1. near-interface Si dangling-bond defect (three O neighbors) in the polar-face SiO2/4H-SiC stack after substitution of Al for the undercoordinated atom, 4.6 Å into the amorphous SiO2 from interface 1, the Si face, (0001), of 4H-SiC against SiO2: hybrid DFT (HSE06) (remark: one site in one model; shallow levels aren't counted) most stable charge state from the VBM to the CBM of 4H-SiC 0.00 e
2. interstitial oxygen near the 4H-SiC(0001)/Al2O3 interface, 5.2 Å into the amorphous Al2O3 from interface 2, the C face, (000-1), of 4H-SiC against Al2O3, bonded to 2 Al at charge 0, bonded to 3 Al at charge -2: TASK (remark: one site in one model; shallow levels aren't counted; its depth differs with its charge) most stable charge state from the VBM to the CBM of 4H-SiC -2 e